## rhombohedral NiNbMg2B4 (No. 166)
r2SCAN results
density: 4.63 g/cm³
cohesive energy: 5.23 eV/atom
states at Fermi level: 0.20 per eV per atom